1. BaZrIr (space group P4/nmm), (100) surface, 11.7 Å film: DFT (PBEsol) work function 2.8 eV
2. orthorhombic gold zinc germanide (Au$_{4}$ZnGe) (space group Fddd): optPBE-vdW calculated band gap 0.0 eV
3. tetragonal Sc$_{2}$RuCo intermetallic (space group P4/mmm), Ni$_{Co}$ center, 1 in 8: r2SCAN meta-GGA substitution energy -0.6 eV
4. CuAl2-type Ta2Ni (space group I4/mcm), Mg substituting for Ta, 1 in 16: r2SCAN meta-GGA lattice constant a 6.177 Å, lattice constant c 4.860 Å, mean distance from the doped site to its 15 nearest neighbours 2.995 Å, change in volume per atom -0.015 %
5. tetragonal yttrium hafnium nitride (Y$_{2}$HfN$_{3}$) (space group I4/mmm), (110) surface, 9.5 Å film: DFT (PBEsol) (remark: doubtful) work function 2.0 eV
6. Mn4AlC2As (space group P-6m2), P substituting for As, 1 in 4: DFT (PBEsol) density of states within about 0.4 eV of the Fermi level 0.641 states/eV per atom, spin polarisation near the Fermi level -11.92 %, net spin moment of the cell 25.3 μB, largest spin moment on one atom 1.687 μB
7. LaAg2Zn10 (space group P-1), neutral Ag-on-Zn antisite (next to 2 Ag, 1 La and 11 Zn), 26-atom cell: r2SCAN meta-GGA mean outward shift of the defect site's first shell of neighbours 0.014 Å, largest shift of a host atom 0.124 Å
8. Ca2Mg3Ag (space group P63/mmc), (10-10) surface, 5.3 Å film: HSE06 hybrid DFT work function 3.0 eV
9. tetragonal Mn$_{2}$FePtNi$_{2}$ intermetallic (space group P4mm), (110) surface, 7.7 Å film: DFT (PBEsol) density of states within about 0.2 eV of the Fermi level 0.851 states/eV per atom, spin polarisation near the Fermi level -38.94 %, largest spin moment on one atom 3.980 μB
10. tetragonal cobalt zirconium silicide (Co$_{2}$ZrSi$_{2}$) (space group I4/mmm), Ga$_{Zr}$ center, 1 in 5: PET-MAD-S 1.6 (machine-learned potential) substitution energy 3.9 eV
11. tetragonal hafnium zirconium carbide (Hf$_{4}$ZrC$_{5}$) (space group I4/mmm), H$_{i}^{×}$ center, 50-atom cell: r2SCAN meta-GGA density of states within about 0.4 eV of the Fermi level 0.115 states/eV per atom
12. monoclinic C$_{2}$S$_{5}$SeTl$_{4}$ (space group C2): r2SCAN meta-GGA (remark: doubtful) hole mass (harmonic mean over directions) 1.338 m_e
13. trigonal barium strontium antimonide (Ba$_{2}$SrSb$_{2}$) (space group P$\bar{3}$m1), (10$\bar{1}$0) surface, 9.9 Å film: SevenNet-0 (machine-learned potential) surface energy 0.5 J/m2
14. hexagonal zirconium tungsten molybdenum sulfide (ZrWMo$_{2}$S$_{8}$) (space group P$\bar{6}$m2), Fe$_{Mo}$ center, 1 in 6: r2SCAN meta-GGA density of states within about 0.4 eV of the Fermi level 0.227 states/eV per atom, spin polarisation near the Fermi level 36.06 %, net spin moment of the cell 1.96 μB, largest spin moment on one atom 1.742 μB
15. tetragonal Rh$_{2}$NiGa$_{3}$ intermetallic (space group P4/mmm): DFT-LDA density of states within about 0.4 eV of the Fermi level 0.465 states/eV per atom
16. AlCNb$_{2}$ MAX phase (space group P6$_{3}$/mmc), Pb$_{Al}$ center, 1 in 8: DFT (PBEsol) substitution energy 1.1 eV
17. CaPd4Sn2 (space group I4/mcm), (101) surface, 14.5 Å film: optPBE-vdW work function 4.3 eV
18. trigonal cesium lead bismuth chloride (CsPbBiCl$_{6}$) (space group P312), (11$\bar{2}$0) surface, 11.0 Å film: DFT (PBEsol) ionization energy 7.0 eV
19. hexagonal magnesium scandium copper germanide (Mg$_{3}$Sc$_{3}$CuGe$_{2}$) (space group P$\bar{6}$2m): DFT (PBEsol) volume 19 Å³/atom
20. monoclinic Ba$_{2}$Ca$_{3}$Ag$_{2}$ intermetallic (space group C2/m), (001) surface, 8.8 Å film: DFT (PBEsol) surface energy 0.5 J/m2
21. hexagonal Ge$_{3}$Mg$_{2}$O$_{8}$ (space group P6$_{3}$mc): r2SCAN meta-GGA calculated widest gap near the Fermi level 3.598 eV, calculated gap between filled and empty levels 3.598 eV
22. tetragonal MnAu$_{5}$Al intermetallic (space group P4/mmm): DFT (PBEsol) volume 17 Å³/atom
23. tetragonal tungsten silicide (WSi) (space group P4/nmm), Bi$_{Si}$ center, 1 in 16: HSE06 hybrid DFT substitution energy 4.2 eV
24. trigonal Ta$_{3}$MoZn$_{8}$ intermetallic (space group P3m1), Cu$_{Zn}$ center (site 1 of 4), 1 in 24: r2SCAN meta-GGA substitution energy 0.2 eV